{"compound": "HfO2:Sc (Pca2₁, 12.5% cation-site substitution, 3.12% of O sites vacant for charge balance)", "system": "(111) film at 0% biaxial strain, one quasi-random Hf28Sc4O62 cell", "method": "r2SCAN+rVV10", "ECN of Sc": 6.1, "average first-shell bond length of Sc [Å]": 2.127, "ECN of Hf": 6.6, "average first-shell bond length of Hf [Å]": 2.126, "ECN of O": 3.4, "average first-shell bond length of O [Å]": 2.126}
{"compound": "Hf0.5Zr0.5O2:Sc (Pca2₁, 6.25% cation-site substitution, 1.56% of O sites vacant for charge balance)", "system": "clamped to the polar phase's (111) plane at +2% biaxial strain, in its own lowest orientation, one quasi-random Hf15Zr15Sc2O63 cell", "method": "r2SCAN+rVV10", "ECN of Sc": 6.0, "average first-shell bond length of Sc [Å]": 2.142, "ECN of Hf": 6.6, "average first-shell bond length of Hf [Å]": 2.139, "ECN of Zr": 6.5, "average first-shell bond length of Zr [Å]": 2.149}
{"compound": "ZrO2:Sc (Pca2₁, 6.25% cation-site substitution, 1.56% of O sites vacant for charge balance)", "system": "clamped to the polar phase's (001) plane at +1% biaxial strain, in its own lowest orientation, one quasi-random Zr30Sc2O63 cell", "method": "r2SCAN+rVV10", "ECN of Sc": 6.2, "average first-shell bond length of Sc [Å]": 2.142, "ECN of Zr": 6.6, "average first-shell bond length of Zr [Å]": 2.146, "ECN of O": 3.4, "average first-shell bond length of O [Å]": 2.145}
{"compound": "monoclinic (P21/c) Hf0.5Zr0.5O2 with Ga on 6.25% of the cation sites, Sc on 6.25% of the cation sites and compensating vacancies on 3.12% of the O sites", "system": "stress-free, one quasi-random Hf14Zr14Ga2Sc2O62 cell", "method": "r2SCAN+rVV10", "ECN of Sc": 5.7, "average first-shell bond length of Sc [Å]": 2.101, "ECN of O": 3.4, "average first-shell bond length of O [Å]": 2.115}
{"compound": "t-phase (P42/nmc) Hf0.5Zr0.5O2 with Ga and Sc dopants on 3.12% and 3.12% of the cation sites and compensating vacancies on 1.56% of the O sublattice", "system": "stress-free, one quasi-random Hf15Zr15GaScO63 cell", "method": "r2SCAN+rVV10", "ECN of Sc": 6.6, "average first-shell bond length of Sc [Å]": 2.161, "ECN of O": 3.3, "average first-shell bond length of O [Å]": 2.131}
{"compound": "orthorhombic antipolar Hf0.5Zr0.5O2 (space group No. 61, Pbca) containing scandium on 3.12% and tantalum on 3.12% of its cation sites", "system": "stress-free, one quasi-random Hf15Zr15ScTaO64 cell", "method": "r2SCAN+rVV10", "ECN of Sc": 6.8, "average first-shell bond length of Sc [Å]": 2.167, "ECN of Hf": 6.9, "average first-shell bond length of Hf [Å]": 2.135, "ECN of Zr": 6.8, "average first-shell bond length of Zr [Å]": 2.146}
{"compound": "rutile TiO2 with 2 Sc for Ti and 2 Cl for O in 8 formula units", "system": "lowest arrangement found, stress-free, space group Imma", "method": "r2SCAN+rVV10", "remark": "not checked against measurements", "ECoN(Sc)": 5.5, "maximum deviation of scandium from its ideal crystallographic position [Å]": 0.00, "maximum deviation of oxygen from its ideal crystallographic position [Å]": 0.24, "maximum deviation of chlorine from its ideal crystallographic position [Å]": 0.16}